{"compound": "CsCuS₂", "space_group": "Cmcm, orthorhombic", "method": "PBEsol", "effective mass of electrons [m_e]": 0.95}
{"compound": "Hf2Ti2Ni4Si7", "space_group": "I4/mmm", "method": "PBE", "length of lattice vector a [Å]": 12.74, "c-axis length [Å]": 5.027}
{"compound": "C15 Laves phase BaPd₂", "system": "lattice fixed to that of BaRh₂", "method": "PBE", "remark": "doubtful", "density of states within about 0.2 eV of the Fermi energy [states/eV per atom]": 0.219}
{"compound": "TiWO₅", "space_group": "Pmn2₁, orthorhombic", "system": "[010], [100] shear strain component = +1.5%", "method": "MACE-MPA-0 (machine-learned potential)", "E_strained − E_unstrained [meV/atom]": 0.593, "stress in shear [GPa]": 0.926}